Crystal  Symmetry  Theory  Result
TaMoRu4Pt2  I4/mmm  SevenNet-l3i5 (machine-learned potential)  elastic stiffness constant C44 89.35 GPa; Poisson's ratio νH in the Hill approximation 0.372; speed of sound (longitudinal, polycrystalline) 4.978 km s⁻¹; speed of sound (shear waves, polycrystal) 2.245 km s⁻¹; θD from elastic constants 305.4 K
Ca2AgZn3  R-3m  MACE-MPA-0 (machine-learned potential)  elastic stiffness constant C44 22.20 GPa; Poisson's ratio νH in the Hill approximation 0.291; speed of sound (longitudinal, polycrystalline) 3.846 km s⁻¹; speed of sound (shear waves, polycrystal) 2.087 km s⁻¹; θD from elastic constants 251.5 K
RhSn2  Fm-3m  rev-vdW-DF2  elastic stiffness constant C44 23.27 GPa; Poisson's ratio νH in the Hill approximation 0.364; speed of sound (longitudinal, polycrystalline) 3.898 km s⁻¹; speed of sound (shear waves, polycrystal) 1.802 km s⁻¹; θD from elastic constants 213.7 K
WRu2Cu  Fm-3m  PBEsol  elastic stiffness constant C44 157.0 GPa; isotropically averaged Drude plasma energy 5.352 eV; directionally averaged resistivity–mean free path product 6.253 10⁻¹⁶ Ω m²; Poisson's ratio νH in the Hill approximation 0.377
calcium disulphide  I4/mcm  PET-OMat-S (machine-learned potential)  elastic stiffness constant C44 28.48 GPa; Poisson's ratio νH in the Hill approximation 0.245; speed of sound (longitudinal, polycrystalline) 5.960 km s⁻¹; speed of sound (shear waves, polycrystal) 3.462 km s⁻¹; θD from elastic constants 413.0 K
GaAl6Sb7  I-4m2  PET-OMat-S (machine-learned potential)  elastic stiffness constant C44 36.36 GPa; Poisson's ratio νH in the Hill approximation 0.257; HV (empirical estimate) 4.276 GPa; speed of sound (longitudinal, polycrystalline) 4.508 km s⁻¹; speed of sound (shear waves, polycrystal) 2.579 km s⁻¹; θD from elastic constants 273.9 K
Mg3Sc4Ir  P4/mmm  SevenNet-l3i5 (machine-learned potential)  elastic stiffness constant C44 33.74 GPa; Poisson's ratio νH in the Hill approximation 0.351; speed of sound (longitudinal, polycrystalline) 3.966 km s⁻¹; speed of sound (shear waves, polycrystal) 1.901 km s⁻¹; θD from elastic constants 228.3 K
LaPtZn2  R3m  MACE-MPA-0 (machine-learned potential)  elastic stiffness constant C44 22.15 GPa; Poisson's ratio νH in the Hill approximation 0.351; speed of sound (longitudinal, polycrystalline) 3.291 km s⁻¹; speed of sound (shear waves, polycrystal) 1.575 km s⁻¹; θD from elastic constants 189.6 K
ScTa2Ru3  P4/mmm  PET-OMAD-S (machine-learned potential)  elastic stiffness constant C44 90.05 GPa; Poisson's ratio νH in the Hill approximation 0.319; speed of sound (longitudinal, polycrystalline) 5.015 km s⁻¹; speed of sound (shear waves, polycrystal) 2.586 km s⁻¹; θD from elastic constants 344.7 K
SrZn2SiAs  I4mm  PET-OMAD-S (machine-learned potential)  elastic stiffness constant C44 11.47 GPa; Poisson's ratio νH in the Hill approximation 0.340; speed of sound (longitudinal, polycrystalline) 4.084 km s⁻¹; speed of sound (shear waves, polycrystal) 2.013 km s⁻¹; θD from elastic constants 248.6 K
ordered Hg0.25Zn0.75S0.25Se0.75  P3m1  MACE-MPA-0 (machine-learned potential)  elastic stiffness constant C44 16.67 GPa; Poisson's ratio νH in the Hill approximation 0.331; speed of sound (longitudinal, polycrystalline) 3.771 km s⁻¹; speed of sound (shear waves, polycrystal) 1.894 km s⁻¹; θD from elastic constants 218.0 K
SrCdF4  I41/a  HSE06  elastic stiffness constant C44 14.50 GPa